Task: estimate the DFT (r2SCAN) result for orthorhombic La<sub>2</sub>RhPdGe<sub>4</sub> (No. 38) (remark: metallic, and in good metals electrons carry most of the heat).
Answer: bulk over shear modulus 2.48, longitudinal sound speed 4.49 km/s, transverse sound speed 2.30 km/s, mean sound speed 2.58 km/s, Debye temperature 278 K and minimum lattice thermal conductivity 0.67 W/(m K)

Q: What does DFT (r2SCAN) give for tetragonal Hf<sub>4</sub>CN (No. 109)?
A: The elastic constant (C11) is 366 GPa, the elastic constant (C12) is 102 GPa, the elastic constant (C13) is 105 GPa, the elastic constant (C33) is 393 GPa, the elastic constant (C44) is 130 GPa and the elastic constant (C66) is 45.7 GPa.

Task: estimate the DFT (r2SCAN) result for monoclinic V<sub>3</sub>CoRh<sub>6</sub> (No. 11).
Answer: states at the Fermi level 0.77 per eV per atom

Q: What does DFT (r2SCAN) give for tetragonal MgV<sub>2</sub>Pt<sub>9</sub> (No. 123)?
A: The sizes of spin moments (with spin-orbit coupling, V) is 1.37 μB.

Q: What does DFT (r2SCAN) give for tetragonal HfZrAg<sub>3</sub> (No. 129)?
A: The net magnetic moment is 0.0 μB per atom.

Task: estimate the DFT (r2SCAN) result for orthorhombic Mg<sub>5</sub>ZnGa<sub>6</sub> (No. 71).
Answer: mean Bader charge (Mg) 1.53 e, mean Bader charge (Zn) -0.34 e and mean Bader charge (Ga) -1.22 e

Task: estimate the DFT (r2SCAN) result for Fr4Pb3F10 (I4/mmm).
Answer: mean Bader charge (Fr) 0.93 e, mean Bader charge (Pb) 1.57 e and mean Bader charge (F) -0.84 e

Q: What does DFT (r2SCAN) give for V3MnRh4 (Pmc21)?
A: The mean Bader charge (V) is 1.12 e, the mean Bader charge (Mn) is 0.65 e and the mean Bader charge (Rh) is -1.00 e.

Q: What does DFT (r2SCAN) give for cubic TiNiPdIn (No. 216)?
A: The absorption of a small sphere in water (400 to 700 nm) is 12 μm²/μm³ and the absorption of a small sphere in water (700 to 1350 nm) is 6.7 μm²/μm³.

Task: estimate the DFT (r2SCAN) result for Cu(SO2)2(PF6)2 (Fdd2).
Answer: electrons per atom (filled shells, Cu 3d) 9.1, band centre from the valence band top (filled shells, Cu 3d) -1.73 eV, electrons per atom (filled shells, P 3p) 0.8, band centre from the valence band top (filled shells, P 3p) -6.73 eV, electrons per atom (filled shells, S 3p) 2.2 and band centre from the valence band top (filled shells, S 3p) -5.16 eV

Task: estimate the r²SCAN+rVV10 result for ZnCr2Te4 (Fd-3m).
Answer: states at the Fermi level per eV per atom of its element (Zn 3d) 0.001, states at the Fermi level per eV per atom of its element (Cr 3d) 0.006, states at the Fermi level per eV per atom of its element (Te 5s) 0.00 and states at the Fermi level per eV per atom of its element (Te 5p) 0.035

Task: estimate the DFT (r2SCAN) result for monoclinic Li<sub>2</sub>HfS<sub>3</sub> (No. 12).
Answer: volume 18 Å³ per atom